Simulation summary

rhombohedral Cu4BiP10 (R3m, no. 160) was studied in r2SCAN, where its heat of formation equals -0.13 eV atom⁻¹. Within r2SCAN+rVV10, rhombohedral SrCdBiI (R-3m, no. 166) is found to have a heat of formation of -1.02 eV atom⁻¹. Within r2SCAN+U, monoclinic Li4Ni3Sn3Nb2O16 (Cm, no. 8) is found to have a heat of formation of -2.14 eV atom⁻¹. Within r2SCAN+rVV10, LiC5H3O2N4·2H2O (P1) is found to have a heat of formation of -0.68 eV atom⁻¹. Within r2SCAN, Y2Cu7Al (P-4m2) is found to have a heat of formation of -0.20 eV atom⁻¹. Within r2SCAN+U, BaNpTiO6 (P-31c) is found to have a heat of formation of -3.20 eV atom⁻¹. tetragonal Pd2AuAl2 (P4/mbm, no. 127) was studied in r2SCAN, where its heat of formation equals -0.69 eV atom⁻¹. Within r2SCAN, Ti11Ir4Ga9 (Cmmm) is found to have a heat of formation of -0.65 eV atom⁻¹. Within r2SCAN+rVV10, monoclinic Tl3GdBr6 (P21/c, no. 14) is found to have a heat of formation of -1.42 eV atom⁻¹. orthorhombic Rb2AgBr2Cl2 (Pmm2, no. 25) was studied in r2SCAN+rVV10, where its heat of formation equals -1.43 eV atom⁻¹. Within r2SCAN+rVV10, C13H18N4O2S (P-1) is found to have a heat of formation of -0.14 eV atom⁻¹. Within r2SCAN+U, Bi2NiTcO6 (P21/c) is found to have a heat of formation of -1.44 eV atom⁻¹.